{"compound": "Pd ad-cluster of 3 atoms on Si(111) with full H termination, one H to each top Si atom", "system": "lowest form found, including any reaction with the surface", "method": "r2SCAN+rVV10", "remark": "this method missed its lab check; it reacts with the surface, and a lower structure may well be missing; this method wrongly makes the bulk metal magnetic", "energy per atom above the bulk-metal reference [eV]": 0.74}
{"compound": "a 4-atom Ni cluster on a free monolayer of MoS2, with one top S in 16 missing", "system": "lowest form found, unreacted with the surface", "method": "GGA-PBEsol", "remark": "the same calculation in r2SCAN+rVV10 missed its lab check", "energy per atom above the bulk-metal reference [eV]": 0.95, "E_bind per atom, free-atom reference (positive = stable) [eV]": 4.51}
{"compound": "W4 cluster adsorbed on the bare TiN(111) surface with Ti termination", "system": "lowest form found, unreacted with the surface", "method": "GGA-PBEsol", "remark": "the same calculation in r2SCAN+rVV10 missed its lab check; includes a change of the slab's own moment; the slab's magnetism may be an artefact", "energy per atom above the bulk-metal reference [eV]": 1.55, "E_bind per atom, free-atom reference (positive = stable) [eV]": 7.59, "energy to split into supported clusters of 2 and 2 atoms [eV]": 1.74}
{"compound": "2-atom Rh cluster on chlorinated monoclinic HfO2(-111), with 2.3 terminal Cl and 6.9 bridging Cl per nm²", "system": "lowest form found, including any reaction with the surface", "method": "GGA-PBEsol", "remark": "the same calculation in r2SCAN+rVV10 missed its lab check; an atom lies within the surface; it reacts with the surface, and a lower structure may well be missing", "energy per atom above the bulk-metal reference [eV]": 1.92, "E_bind per atom, free-atom reference (positive = stable) [eV]": 4.76}
{"compound": "Ru_3 on the (101) face of α-cristobalite SiO2, single silanol number 4.9 OH/nm²", "system": "lowest form found, unreacted with the surface", "method": "GGA-PBEsol", "remark": "the same calculation in r2SCAN+rVV10 missed its lab check; rests on an intact structure that is metastable against reacting with the surface; the flat form isn't level", "energy per atom above the bulk-metal reference [eV]": 4.31, "E_bind per atom, free-atom reference (positive = stable) [eV]": 3.46}